Simulation summary

formula, system, theory, remark, harm. freq. [cm^-1]
pristine Mo(110), "band of the umbrella of CH3 bonded to O (one mode per cell) at the reacting site before the step OMe* → H2C=O* + H* (earlier: OMe is adsorbed alone), in-plane cell area of 1.1 nm²", GGA-PBEsol, such values missed their lab check in r2SCAN+rVV10, 1378